Computed values

compound & case & functional & remark & Bader charge of Hf (ground state) [e] & Bader charge of Hf (with the core hole, counting its charge) [e] \\
\hline
bare monoclinic HfO2(001) & surface Hf atom (bonded to 5 O, and to F and Xe of the adsorbate; 1.0 Å below the adsorbate-free surface's top heavy atom) beside reacted XeF2 (split into Xe (on Hf) and 2 × F (on Hf)), coverage 0.95 per nm² & r²SCAN on r²SCAN+rVV10 geometries & the surface is metastable, as it has a lower form; other products may be lower & 2.62 & 2.77 \\